DFT results

PET-MAD-S 1.6 (machine-learned potential) run on Nb6WAl in Cmmm, no. 65 finished: heat of formation = -0.11 eV/atom
r²SCAN+SOC run on Rb2AcYS4 in P2/m, no. 10 finished: heat of formation = -2.17 eV/atom
RPA@r²SCAN run on TaHfVN3 in P-6, no. 174 finished: heat of formation = -1.14 eV/atom
MS2 run on BaAg2Al in R-3m, no. 166 finished: heat of formation = -0.24 eV/atom
PET-OMat-S (machine-learned potential) run on Au3Sb in I4/mmm, no. 139 finished: heat of formation = 0.03 eV/atom
MACE-MPA-0 (machine-learned potential) run on Mg3SSe2 in P3m1, no. 156 finished: heat of formation = -1.31 eV/atom
RPA@r²SCAN run on Na2ZrF6 in P-62m, no. 189 finished: heat of formation = -3.53 eV/atom
DFT (PBEsol) run on Sc4Au3In in R-3m finished: heat of formation = -0.75 eV/atom